According to r²SCAN, NbMnNi2 (space group P4/mmm) has an imaginary part of the dielectric constant due to interband transitions at 3 eV of 28 and an imaginary part of the dielectric constant due to interband transitions at 5 eV of 8.9. According to r²SCAN, LaRhPt (space group Imma, No. 74) has an imaginary part of the dielectric constant due to interband transitions at 0.5 eV of 36, an imaginary part of the dielectric constant due to interband transitions at 0.75 eV of 31, an imaginary part of the dielectric constant due to interband transitions at 1 eV of 33, an imaginary part of the dielectric constant due to interband transitions at 1.25 eV of 38, an imaginary part of the dielectric constant due to interband transitions at 1.5 eV of 46 and an imaginary part of the dielectric constant due to interband transitions at 2 eV of 23. At the r²SCAN level, ZrPd₈Zn₂ (space group C2/m, No. 12) shows an imaginary part of the dielectric constant due to interband transitions at 3 eV of 16 and an imaginary part of the dielectric constant due to interband transitions at 5 eV of 6.3. According to r²SCAN, Cu3Au-type MnNi₃ has an imaginary part of the dielectric constant due to interband transitions at 0.5 eV of 11, an imaginary part of the dielectric constant due to interband transitions at 0.75 eV of 36, an imaginary part of the dielectric constant due to interband transitions at 1 eV of 24, an imaginary part of the dielectric constant due to interband transitions at 1.25 eV of 29, an imaginary part of the dielectric constant due to interband transitions at 1.5 eV of 22 and an imaginary part of the dielectric constant due to interband transitions at 2 eV of 29. At the r²SCAN level, LaRuGe (space group P4/nmm, No. 129) shows an imaginary part of the dielectric constant due to interband transitions at 0.5 eV of 15, an imaginary part of the dielectric constant due to interband transitions at 0.75 eV of 18, an imaginary part of the dielectric constant due to interband transitions at 1 eV of 25, an imaginary part of the dielectric constant due to interband transitions at 1.25 eV of 19, an imaginary part of the dielectric constant due to interband transitions at 1.5 eV of 16 and an imaginary part of the dielectric constant due to interband transitions at 2 eV of 20. According to r²SCAN, SrAu₄In₄ (space group P4₂/nmc, No. 137) has an imaginary part of the dielectric constant due to interband transitions at 3 eV of 8.9 and an imaginary part of the dielectric constant due to interband transitions at 5 eV of 3.7. At the r²SCAN level, Cr₂BeB₂ (space group P4/mbm, No. 127) shows an imaginary part of the dielectric constant due to interband transitions at 3 eV of 15 and an imaginary part of the dielectric constant due to interband transitions at 5 eV of 13. According to r²SCAN, RhAl₈ (space group I4/mmm, No. 139) has an imaginary part of the dielectric constant due to interband transitions at 0.5 eV of 189, an imaginary part of the dielectric constant due to interband transitions at 0.75 eV of 89, an imaginary part of the dielectric constant due to interband transitions at 1 eV of 50, an imaginary part of the dielectric constant due to interband transitions at 1.25 eV of 35, an imaginary part of the dielectric constant due to interband transitions at 1.5 eV of 34 and an imaginary part of the dielectric constant due to interband transitions at 2 eV of 28. According to r²SCAN, CaCu₂ (space group Imma, No. 74) has an imaginary part of the dielectric constant due to interband transitions at 3 eV of 7.7 and an imaginary part of the dielectric constant due to interband transitions at 5 eV of 3.7. At the r²SCAN+rVV10 level, SrLa2Se3 (space group Immm) shows an imaginary part of the dielectric constant due to interband transitions at 3 eV of 0.80 and an imaginary part of the dielectric constant due to interband transitions at 5 eV of 7.5. At the r²SCAN level, Zr₅NiPb₃ (space group P6₃/mcm, No. 193) shows an imaginary part of the dielectric constant due to interband transitions at 0.5 eV of 64, an imaginary part of the dielectric constant due to interband transitions at 0.75 eV of 34, an imaginary part of the dielectric constant due to interband transitions at 1 eV of 25, an imaginary part of the dielectric constant due to interband transitions at 1.25 eV of 18, an imaginary part of the dielectric constant due to interband transitions at 1.5 eV of 18 and an imaginary part of the dielectric constant due to interband transitions at 2 eV of 17. At the r²SCAN level, Pd₃AuB (space group C2/m, No. 12) shows an imaginary part of the dielectric constant due to interband transitions at 3 eV of 8.5 and an imaginary part of the dielectric constant due to interband transitions at 5 eV of 7.2. According to r²SCAN, Ca₂ZnIn (space group P4/mmm, No. 123) has an imaginary part of the dielectric constant due to interband transitions at 0.5 eV of 56, an imaginary part of the dielectric constant due to interband transitions at 0.75 eV of 31, an imaginary part of the dielectric constant due to interband transitions at 1 eV of 15, an imaginary part of the dielectric constant due to interband transitions at 1.25 eV of 10, an imaginary part of the dielectric constant due to interband transitions at 1.5 eV of 10 and an imaginary part of the dielectric constant due to interband transitions at 2 eV of 11. According to r²SCAN, Ni₆Cu₅As (space group Immm, No. 71) has an imaginary part of the dielectric constant due to interband transitions at 0.5 eV of 63, an imaginary part of the dielectric constant due to interband transitions at 0.75 eV of 47, an imaginary part of the dielectric constant due to interband transitions at 1 eV of 39, an imaginary part of the dielectric constant due to interband transitions at 1.25 eV of 34, an imaginary part of the dielectric constant due to interband transitions at 1.5 eV of 27 and an imaginary part of the dielectric constant due to interband transitions at 2 eV of 17. At the r²SCAN level, NbMoS₃ (space group P2₁/m, No. 11) shows an imaginary part of the dielectric constant due to interband transitions at 0.5 eV of 17, an imaginary part of the dielectric constant due to interband transitions at 0.75 eV of 18, an imaginary part of the dielectric constant due to interband transitions at 1 eV of 12, an imaginary part of the dielectric constant due to interband transitions at 1.25 eV of 8.2, an imaginary part of the dielectric constant due to interband transitions at 1.5 eV of 11 and an imaginary part of the dielectric constant due to interband transitions at 2 eV of 11. According to r²SCAN+rVV10, La₈PTe₄S₃ (space group R3̄m, No. 166) has an imaginary part of the dielectric constant due to interband transitions at 0.5 eV of 87, an imaginary part of the dielectric constant due to interband transitions at 0.75 eV of 30, an imaginary part of the dielectric constant due to interband transitions at 1 eV of 24, an imaginary part of the dielectric constant due to interband transitions at 1.25 eV of 14, an imaginary part of the dielectric constant due to interband transitions at 1.5 eV of 5.8 and an imaginary part of the dielectric constant due to interband transitions at 2 eV of 2.4. At the r²SCAN level, La₂Rh₂AsPO₂ (space group P4mm, No. 99) shows an imaginary part of the dielectric constant due to interband transitions at 0.5 eV of 7.9, an imaginary part of the dielectric constant due to interband transitions at 0.75 eV of 7.7, an imaginary part of the dielectric constant due to interband transitions at 1 eV of 7.8, an imaginary part of the dielectric constant due to interband transitions at 1.25 eV of 3.2, an imaginary part of the dielectric constant due to interband transitions at 1.5 eV of 2.1 and an imaginary part of the dielectric constant due to interband transitions at 2 eV of 6.5. At the r²SCAN level, Hf₃CoAl₃Si₂ (space group P6̄2m, No. 189) shows an imaginary part of the dielectric constant due to interband transitions at 3 eV of 18 and an imaginary part of the dielectric constant due to interband transitions at 5 eV of 12. According to r²SCAN, Zr₆NiIr₅ (space group Immm, No. 71) has an imaginary part of the dielectric constant due to interband transitions at 3 eV of 14 and an imaginary part of the dielectric constant due to interband transitions at 5 eV of 13. At the r²SCAN level, Ca₄RhIn (space group C2/c, No. 15) shows an imaginary part of the dielectric constant due to interband transitions at 0.5 eV of 58, an imaginary part of the dielectric constant due to interband transitions at 0.75 eV of 54, an imaginary part of the dielectric constant due to interband transitions at 1 eV of 38, an imaginary part of the dielectric constant due to interband transitions at 1.25 eV of 26, an imaginary part of the dielectric constant due to interband transitions at 1.5 eV of 20 and an imaginary part of the dielectric constant due to interband transitions at 2 eV of 11. At the r²SCAN level, Pd2Cu3 (space group P4/mmm) shows an imaginary part of the dielectric constant due to interband transitions at 0.5 eV of 27, an imaginary part of the dielectric constant due to interband transitions at 0.75 eV of 34, an imaginary part of the dielectric constant due to interband transitions at 1 eV of 37, an imaginary part of the dielectric constant due to interband transitions at 1.25 eV of 31, an imaginary part of the dielectric constant due to interband transitions at 1.5 eV of 27 and an imaginary part of the dielectric constant due to interband transitions at 2 eV of 17. According to r²SCAN+rVV10, BaGa₂Bi₂ (space group I4/mmm, No. 139) has an imaginary part of the dielectric constant due to interband transitions at 0.5 eV of 18, an imaginary part of the dielectric constant due to interband transitions at 0.75 eV of 24, an imaginary part of the dielectric constant due to interband transitions at 1 eV of 23, an imaginary part of the dielectric constant due to interband transitions at 1.25 eV of 20, an imaginary part of the dielectric constant due to interband transitions at 1.5 eV of 10 and an imaginary part of the dielectric constant due to interband transitions at 2 eV of 15. According to r²SCAN, La4W3N10 (space group I4/mmm) has an imaginary part of the dielectric constant due to interband transitions at 0.5 eV of 7.3, an imaginary part of the dielectric constant due to interband transitions at 0.75 eV of 9.8, an imaginary part of the dielectric constant due to interband transitions at 1 eV of 9.2, an imaginary part of the dielectric constant due to interband transitions at 1.25 eV of 11, an imaginary part of the dielectric constant due to interband transitions at 1.5 eV of 11 and an imaginary part of the dielectric constant due to interband transitions at 2 eV of 7.9. According to r²SCAN, BaAuAl2 (space group Cmcm) has an imaginary part of the dielectric constant due to interband transitions at 3 eV of 11 and an imaginary part of the dielectric constant due to interband transitions at 5 eV of 5.7. According to r²SCAN, HfZrAl6 (space group I4mm) has an imaginary part of the dielectric constant due to interband transitions at 0.5 eV of 17, an imaginary part of the dielectric constant due to interband transitions at 0.75 eV of 19, an imaginary part of the dielectric constant due to interband transitions at 1 eV of 27, an imaginary part of the dielectric constant due to interband transitions at 1.25 eV of 27, an imaginary part of the dielectric constant due to interband transitions at 1.5 eV of 27 and an imaginary part of the dielectric constant due to interband transitions at 2 eV of 30. According to r²SCAN, HfTaNb₁₄ (space group Cmmm, No. 65) has an imaginary part of the dielectric constant due to interband transitions at 3 eV of 18 and an imaginary part of the dielectric constant due to interband transitions at 5 eV of 19. At the r²SCAN level, CsCl-type PdBe shows an imaginary part of the dielectric constant due to interband transitions at 3 eV of 9.3 and an imaginary part of the dielectric constant due to interband transitions at 5 eV of 4.5. At the r²SCAN level, MgAu3Al2 (space group P4/mmm) shows an imaginary part of the dielectric constant due to interband transitions at 3 eV of 6.1 and an imaginary part of the dielectric constant due to interband transitions at 5 eV of 2.8. According to r²SCAN, MoCrNiRh (space group Pmmm, No. 47) has an imaginary part of the dielectric constant due to interband transitions at 0.5 eV of 52, an imaginary part of the dielectric constant due to interband transitions at 0.75 eV of 50, an imaginary part of the dielectric constant due to interband transitions at 1 eV of 46, an imaginary part of the dielectric constant due to interband transitions at 1.25 eV of 46, an imaginary part of the dielectric constant due to interband transitions at 1.5 eV of 49 and an imaginary part of the dielectric constant due to interband transitions at 2 eV of 45. According to r²SCAN, RhUS₃ (space group Pnma, No. 62) has an imaginary part of the dielectric constant due to interband transitions at 0.5 eV of 24, an imaginary part of the dielectric constant due to interband transitions at 0.75 eV of 21, an imaginary part of the dielectric constant due to interband transitions at 1 eV of 12, an imaginary part of the dielectric constant due to interband transitions at 1.25 eV of 10, an imaginary part of the dielectric constant due to interband transitions at 1.5 eV of 12 and an imaginary part of the dielectric constant due to interband transitions at 2 eV of 12. At the r²SCAN level, CoRu2Al3 (space group P4/mmm) shows an imaginary part of the dielectric constant due to interband transitions at 0.5 eV of 66, an imaginary part of the dielectric constant due to interband transitions at 0.75 eV of 31, an imaginary part of the dielectric constant due to interband transitions at 1 eV of 18, an imaginary part of the dielectric constant due to interband transitions at 1.25 eV of 15, an imaginary part of the dielectric constant due to interband transitions at 1.5 eV of 10 and an imaginary part of the dielectric constant due to interband transitions at 2 eV of 9.9. At the r²SCAN level, Sc₂Ru₃Ga₂ (space group C2/m, No. 12) shows an imaginary part of the dielectric constant due to interband transitions at 3 eV of 15 and an imaginary part of the dielectric constant due to interband transitions at 5 eV of 12.